Computed values

With PBEsol, we obtain for tetragonal Ti2LaNaO6 [P4/mmm] (-1.6% [110] uniaxial strain) a volume per atom of 11.5 Å³ per atom.
Calculations on tetragonal GaTa [P4/mmm] with MACE-MPA-0 (machine-learned potential) yield a volume per atom of 16.7 Å³ per atom.
Calculations on orthorhombic NbVO4 [Cmmm] with HSEsol yield a largest single-site spin moment (m_max) of 1.470 μ_B.
With PBEsol, we obtain for ScTaO4 [Cmmm] (+1.6% biaxial strain in the (001) plane, other dimensions held) an average nearest-neighbor distance of 2.014 Å, a distance from scandium to the closest atom in its first coordination shell of 2.094 Å and a longest Sc–neighbour distance in the first coordination sphere of 2.190 Å.
With r2SCAN, we obtain for trigonal W3TaCN3 [P3m1] (remark: doubtful: it includes the strain energy of another functional's geometry) a heat of formation of -0.44 eV atom⁻¹.
Calculations on monoclinic Pb6SeTe5 [P2/m] (sheared by +3% between the [100] and [001] axes) with PET-MAD-S 1.6 (machine-learned potential) yield a total energy per atom referenced to zero strain of 3.513 meV/atom and a shear component of the stress tensor of 1.109 GPa.
With MACE-MPA-0 (machine-learned potential), we obtain for cubic AuRb [Pm-3m] (ε_biax = -4.5% in the (001) plane) a total energy per atom referenced to zero strain of 11.40 meV/atom and an average in-plane stress (tensile positive) of -1.169 GPa.
With PET-OMat-S+D3(BJ) (machine-learned potential), we obtain for rhombohedral GaNi2Ti2P [R3m] (remark: without LO-TO splitting) a highest phonon wavenumber at q = 0 (without LO–TO splitting) of 329 cm^-1.
Calculations on tetragonal BiPrTe2Cl2 [P4mm] (-0.5% [110] uniaxial strain) with PBE+D3(BJ) yield a volume per atom of 27.2 Å³ per atom.
Calculations on trigonal Mo3WSe5Te3 [P3m1] with HSE06@PBE yield a calculated minimum direct band gap of 1.268 eV.
Calculations on monoclinic SnCdO2 [P2_1/m] (pressure: 2 GPa) with PBE yield an average electron effective mass of 0.43 m₀.
In the lab, unstrained AlSb (F-43m) shows a density of 4.26 g/cm³ (300 K). With PBEsol, we obtain for AlSb [Cmcm] (+3% uniaxial strain along [010]) a lattice parameter a of 5.584 Å, a unit-cell parameter b of 6.503 Å, a unit-cell parameter c of 5.144 Å, a crystal density of 5.290 g/cm3, an average nearest-neighbor distance of 2.812 Å and a distance from antimony to the closest atom in its first coordination shell of 2.812 Å.